Crystal & Symmetry & Case & Method & Remark & Substitution energy E$_{sub}$ [eV] \\
\hline
ordered Zr$_{0.5}$Ti$_{0.5}$C & R$\bar{3}$m & yttrium-for-zirconium substitution, 1 in 7 & GGA-PBEsol & doubtful: it includes the strain energy of another functional's geometry & 2.11 \\